Compound & Space group & System & Functional & Remark & Result \\
\hline
Ga_i in amorphous TiO$_{2}$ & - & Fermi level at mid-gap & r2SCAN & not checked against measurements; a learned potential made the glass & preferred charge state 3 e \\
Si on Al's site near the interface of Al2O3 on Si(001) & - & 2.5 Å into the amorphous Al2O3 from interface 2, the lower (001) face of Si against Al2O3, at a site bonded to 4 O & r2SCAN & one site in one model; shallow levels aren't counted; includes a wider rearrangement of the stack & charge state stable for all Fermi levels in the Si band gap 1 e \\
(111) face of bare aluminum & - & ordered monolayer of the thiol C4H10S (R-SH → RS* + ½ H2, R = butyl) & r2SCAN+rVV10 on rev-vdW-DF2 geometries & this kind of calculation missed its lab check & most stable coverage by energy per molecule (among 3.63, 4.15 and 4.84) 3.63 molecules/nm² \\
Al$_{6}$Re & Cmcm & nitrogen–vacancy defect pair ($\mathrm{N_{i}}$–$\mathrm{V_{Al}}$), vacancy on the 8f Al site, in another hole beside the vacant site & PBEsol & not checked against measurements & formation energy relative to that of another arrangement of the same pair -0.37 eV; relative formation energy of N (most stable site = 0) under extreme Al-rich conditions, at which a native defect forms at no energy cost 1.47 eV; relative formation energy of N (most stable site = 0) under extreme Re-rich conditions, at which a native defect forms at no energy cost 0.92 eV; relative formation energy of N (most stable site = 0) at chemical potentials midway between the two limits 1.14 eV \\
Cl-terminated Si$_{0.5}$Ge$_{0.5}$(100)-(2×1) surface with one Cl per dimer atom & - & etch step Cl(g) → Cl (on its neighbour Si), with none of the surface's bonds parted (the first reaction of Cl• near the Si-Si back bond of (*GeCl)(*Si)2SiCl), near the site: one Si atom starts bonded to Si at 2.35, Ge at 2.38, Ge at 2.40, Ge at 2.40 Å, 1.22 nm² cell & HSE06-D3(BJ)//r2SCAN+rVV10 & not checked against measurements; its electronic state is in doubt; one random arrangement of the alloy; without the halogen atom's spin-orbit coupling & product energy with respect to the separated reactants -1.59 eV \\
wurtzite GaN & P63mc & Mg on Ga's site next to Sc on Ga's site, charge -1, atom: Mg with 4 N at 2.03 Å, part of the defect & HSE06 ΔSCF on r2SCAN geometries & such values missed their lab check, which had only other elements; the frozen core may make Mg's shifts 10 to 20% too large & Mg 2p BE shift referenced to the magnesium-on-gallium defect with charge -1 0.02 eV \\
cleavage of the Sn–O bond by H$_{3}$PO$_{4}$ in water for the Sn(OH)$_{3}$-OSn(OH)$_{3}$ cluster model of SnO$_{2}$ & - & 6 further explicit waters, etchant at 1 mol/L, a path on which the metal first binds the new group & PBE0-D3(BJ)/SMD//B3LYP-D4 & this method missed its lab check; includes the metal's uptake of water; the metal may hold too few waters; forms with a further bridge, which can be much lower, were left out & ΔG$_{RC}$ relative to isolated reactants (T = 25 °C) -107.2 kJ mol⁻¹; first transition-state free energy referenced to the reactants at infinite separation (tin–oxygen bond formation, 25 °C) -61.6 kJ mol⁻¹; relative free energy of the pre-cleavage intermediate carrying a new non-aqua ligand on the metal (25 °C, sum of isolated reactants set to zero) -108.4 kJ mol⁻¹; Gibbs energy of TS II relative to the separated reactants, Sn–O bond formation and Sn–O bond cleavage, 25 °C -42.4 kJ mol⁻¹; ΔG of the product complex vs. separated reactants (25 °C) -89.9 kJ mol⁻¹ \\
platinum dialuminide & Fm$\bar{3}$m & substrate-free layer, 0.49 nm thick, parallel to the (100) plane, 3 atomic layers, both faces Al-terminated, 300 K, current along [001] & RPBE on rescaled r2SCAN geometries & not checked against measurements & ballistic conductance per unit width G/W 4.94 G₀/nm; area-specific ballistic conductance G$_{bal}$/A 0.768 ×10¹⁵ S/m²; per-area ballistic conductance ratio (G/A)/(G/A)_bulk 0.855; (σ/τ)/(σ/τ)_bulk at equal constant τ 0.824 \\
bare zinc-blende ZnS(110) & - & C atom (bonded to H and 2 C) of intact adsorbed acetylacetone (enol), coverage 0.82 per nm² & PBEsol ΔSCF on r2SCAN+rVV10 geometries & not checked against measurements; less sure, as electrons probably drifted into a level that the hole pulls down & C 1s BE shift (ref. C bound to H and 2 C in Hacac vapor) 0.32 eV \\
reaction N2H4* → 2 NH2* on Ru(0001) precovered with 1.3 cod per nm² & - & 1.59 nm² cell, cod: 1,5-cyclooctadiene & harmonic transition-state theory on optB88-vdW//rev-vdW-DF2 & the same calculation in rev-vdW-DF2 missed its lab check on clean surfaces' barriers & log₁₀ of the forward rate constant k$_{f}$ (s⁻¹) at 200 °C 11.7; log₁₀ of the forward rate constant k$_{f}$ (s⁻¹) at 300 °C 12.0; log₁₀ of the forward rate constant k$_{f}$ (s⁻¹) at 400 °C 12.2; log10 of the backward rate constant in site⁻¹ s⁻¹ at 300 °C and unit coverages -5.3 \\
β-Si$_{3}$N$_{4}$(0001) surface terminated with 6.0 NH$_{2}$ and 6.0 NH per nm² & - & gain peak (mostly the antisymmetric C-H stretch of CH3 bonded to C) in the infrared difference spectrum (after less before, reacting groups only, field normal to the surface, 20 cm-1 line width) of the step N-H* + Ru(EtCp)(dmpd) → N-Ru(EtCp)* + Hdmpd (dmpd = 2,4-dimethylpentadienyl), 1.5 nm² cell & r2SCAN+rVV10 & such values missed their lab check in r2SCAN+rVV10; the product may have lower forms & ω$_{harm}$ 3100 cm^-1 \\
In$_{2}$O$_{3}$ (amorphous) & - & H atom (of a hydroxyl; nearest O at 0.971 and 2.04 Å; its O has In at 2.24 Å (which has 5 O), In at 2.33 Å (6 O), In at 2.34 Å (6 O)) at interstitial H (charge -1; as a hydroxyl; nearest metals In at 2.5 Å, In at 2.6 Å, In at 2.6 Å, In at 2.7 Å and In at 3.0 Å) & HSE06 on r2SCAN geometries & such values missed their lab check, which had only other elements; a learned potential made the glass; it may ionize in a larger cell; metals trap two of the electrons, and in HSE06 such forms are almost never as stable as charge +1; includes a lasting rearrangement of the glass & ²H quadrupole coupling constant C_Q 0.286 MHz; η$_{Q}$ 0.03 \\